DFT results

Compound  Case  Theory  Remark  Result
amorphous mixed oxide of indium, gallium and zinc in the atomic proportions 2:1:3  Zn atom (bonded to 4 O at 1.90 to 2.08 Å) (the higher in coupling of 2 such), sample 1, generated by quenching, no defect introduced  r2SCAN meta-GGA  such values missed their lab check; a learned potential made the glass  quadrupole coupling C_Q of ⁶⁷Zn 21.3 MHz; field-gradient asymmetry η 0.41
amorphous SiO2 with 4.1 Si-CH3 per nm²  surface Si atom (bonded to 3 O, and to O of the adsorbate; 1.5 Å below the adsorbate-free surface's top heavy atom) beside reacted acetone (turned into C4H9O (with CH3 from the slab, on Si)), coverage 0.69 per nm²  HSE06 ΔSCF on r2SCAN+rVV10 geometries  its lab check passed, but had no case like this; one small patch, and a learned potential made the glass; other products may be lower  core-level Si 2p3/2 binding energy (from the vacuum level of the adsorbate-free surface, calibrated to one measured line) 107.83 eV; core-level Si 2p3/2 binding-energy shift (relative to the substrate's own line) -0.27 eV
loss of one Cl atom from adsorbed Al(CH<sub>3</sub>)<sub>3</sub>Cl to the Ru(0001) surface, leaving Al(CH<sub>3</sub>)<sub>3</sub>* and Cl*  -  RPBE//rev-vdW-DF2  a bond is so stretched that an adsorbate may be little more than its pieces; the barrier may be far too high, as the path may not begin at the reactant's lowest pose; further bonds break past the saddle  activation barrier from the adsorbed reactant 1.17 eV
gadolinium- and scandium-doped Pca2_1 Hf<sub>0.5</sub>Zr<sub>0.5</sub>O<sub>2</sub> with the two dopants on 6.25% and 6.25% of the cation sites respectively and 3.12% of the O sites vacant for charge compensation  zero external stress, one special quasi-random Hf<sub>14</sub>Zr<sub>14</sub>Gd<sub>2</sub>Sc<sub>2</sub>O<sub>62</sub> cell, domain-wall-free switching with interchange of the spacer and polar layers  HSE06 on r2SCAN+rVV10 geometries  not checked against measurements; the polar phase is strongly distorted  switching barrier 34.8 meV per formula unit